{"formula": "trigonal SrCaAu2Ga2", "sg": "P-3m1, #164", "xc": "DFT-PBEsol", "density of states within about 0.2 eV of the Fermi level [states/eV per atom]": 0.571, "Drude plasma energy (mean over directions) [eV]": 4.814, "Drude plasma energy (in the basal plane) [eV]": 5.223, "Drude plasma energy (along c) [eV]": 3.868, "resistivity times mean free path, ρλ (mean over directions) [10⁻¹⁶ Ω m²]": 13.75, "resistivity times mean free path, ρλ (in the basal plane) [10⁻¹⁶ Ω m²]": 12.26}
{"formula": "tetragonal NbPd4", "sg": "I4/m, #87", "case": "(001) biaxial strain, ε = -1.5%", "xc": "DFT (r2SCAN)", "density of states within about 0.2 eV of the Fermi level [states/eV per atom]": 0.734, "energy relative to the unstrained cell [meV/atom]": 4.379, "mean in-plane stress, positive in tension [GPa]": -3.097}